| formula | space group | method | calculated band-gap energy [eV] |
|---|---|---|---|
| Sc2ZrInN | P4/mmm | r2SCAN+rVV10 | 0.0 |